According to r2SCAN meta-GGA, the (101) surface of KLi2VS4 in I-42m has a surface energy of 0.3 J m⁻².